Simulation summary

| compound | case | theory | Ge-C distance (forming bond) [angstrom] | Mayer bond order between the bond-forming Ge and C atoms |
|---|---|---|---|---|
| the transition state of the gas-phase ligand exchange AlH(CH3)2 + GeH4 → AlH2(CH3) + GeH3CH3 | singlet path | ωB97X-D3(BJ) | 2.35 | 0.47 |